Cu2C2N2SeS (Pc), 2 + 2 superlattice | revTPSS (remark: doubtful: it includes the strain energy of another functional's geometry) | E_form: 0.29 eV per atom
LaAuInGa2 (Imm2) | MACE-MPA-0 (machine-learned potential) | volume: 22.7 Å³ per atom
ZrTiTa2V4Ge4 (Pmm2), 1 + 1 superlattice | r2SCAN-L (remark: doubtful: it includes the strain energy of another functional's geometry) | E_form: -0.49 eV per atom
Mn2CoAl (No. 216) | TASK | maximum site-projected spin moment: 3.774 μ_B
SrPdAu4 (P-6m2) | DFT (PBEsol) | volume: 20.1 Å³ per atom
Ir4CoPtNi2 (No. 115), (1+1) SL | hybrid DFT (HSE06) | E_form: 0.18 eV per atom
NbCo2Ga (No. 225) | WC | calculated energy band gap: 0.00 eV
Nb6CoRh (No. 115), (2+2) SL | SevenNet-0 (machine-learned potential) | E_form: -0.14 eV per atom
BaPt2Cu2Au (Cccm) | r2SCAN+rVV10 | N(E) within ~0.4 eV of E_F: 0.380 states/eV per atom
WVS4 (No. 35) | r2SCAN+D3(BJ) | calculated energy band gap: 0.00 eV
ordered Sr0.5Ca0.5AgAs (No. 164) | DFT (r2SCAN) | E_form: -0.90 eV per atom
TaWAs2 (No. 26), (1+1) SL | hybrid DFT (HSE06) | calculated energy band gap: 0.00 eV
SrLaNO (No. 160) | BEEF-vdW | calculated energy band gap: 1.80 eV
WNiRh (No. 38), (1+1) SL | PBEsol+DMFT | calculated energy band gap: 0.00 eV
Mn4Fe2Pb3Ge3 (Pmmm), 1 + 1 superlattice | DFT (r2SCAN) | N(E) within ~0.4 eV of E_F: 0.556 states/eV per atom | spin polarization near E_F: 3.72 % | maximum site-projected spin moment: 2.829 μ_B
MoAsP (No. 26), (1+1) SL | PET-OMAD-S (machine-learned potential) | G_VRH: 95.41 GPa | E_VRH: 239.6 GPa | Poisson's ratio from the Hill-averaged bulk and shear moduli: 0.256 | longitudinal sound speed in the polycrystalline material: 6.354 km/s | S-wave velocity of the polycrystalline material: 3.641 km/s | Debye temperature from elastic constants: 482.8 K
Mg4RhNiAuAg (No. 156), (3+3) SL | DFT (PBEsol) | volume: 15.7 Å³ per atom
Sr2CaMgCd2Sb2As2 (Cm) | MACE-MPA-0 (machine-learned potential) | G_VRH: 22.29 GPa | E_VRH: 56.32 GPa | highest zone-center phonon frequency of the computed cell: 212.8 cm⁻¹ | Poisson's ratio from the Hill-averaged bulk and shear moduli: 0.264 | longitudinal sound speed in the polycrystalline material: 3.705 km/s | S-wave velocity of the polycrystalline material: 2.099 km/s
Ir3Rh3Sn2 (No. 166), (2+2) SL | DFT (PBEsol) | N(E) within ~0.4 eV of E_F: 1.033 states/eV per atom
ordered CsPbAs0.5P0.5 (No. 160), (1+1) SL | LAK | volume: 39.2 Å³ per atom
La2CoPdGe4Si2 (No. 99), (1+1) SL | hybrid DFT (HSE06) (remark: doubtful: it includes the strain energy of another functional's geometry) | E_form: -0.65 eV per atom
NiCuSn4 (No. 123) | optB88-vdW | N(E) within ~0.4 eV of E_F: 0.406 states/eV per atom
ordered Zr2Te0.25Se0.5S0.25 (No. 8), (1+1) SL | DFT (r2SCAN) | N(E) within ~0.4 eV of E_F: 0.524 states/eV per atom
FeRuP2 (No. 44) | DFT (r2SCAN) | volume: 12.6 Å³ per atom